DFT results

Compound  Case  Theory  Remark  I_IR per cell (E ⊥ surface) [km/mol]
alpha-cristobalite SiO2 (101) surface carrying 4.9 × 10¹⁴ NH2/cm²  band of the Si-N stretch of NH2 bonded to Hf and Si (mixed with the motion of the slab's own bonds; 2 modes per cell) at the reacting site after the step N-H* + HfCl4 → N-HfCl3* + HCl, 1.6 nm² cell  rev-vdW-DF2  not checked against measurements; one of several forms of this termination; the product may have lower forms  74
Si(100)-(2×1) with the dangling bond of each dimer atom saturated by H  band of the antisymmetric C-H stretch of CH3 bonded to N (the lower in wavenumber of 2 such; 5 modes per cell) at the reacting site after the step Si-H* + Hf(NEtMe)4 → Si-Hf(NEtMe)3* + HNEtMe, 1.2 nm² cell  DFT (PBEsol)  not checked against measurements; the product may have lower forms  36